In the lab, unstrained ZnSe (F-43m) shows a refractive index of 2.4 (at 2500 nm). In the lab, unstrained ZnSe (cubic, F-43m) shows an electronic permittivity of 5.9. With GGA-PBEsol, we obtain for ZnSe (space group P63mc) (-1.6% uniaxial strain along [11-20]) (remark: doubtful) an orientationally averaged electronic relative permittivity εr,∞ of 7.401 and a long-wavelength refractive index n∞ averaged over polarisation directions of 2.720.

Calculations on Cr2MoVN4 (space group P-6m2) (-1.5% biaxial strain in the (0001) plane) with r²SCAN yield a strain perpendicular to the (0001) plane of 0.724 %.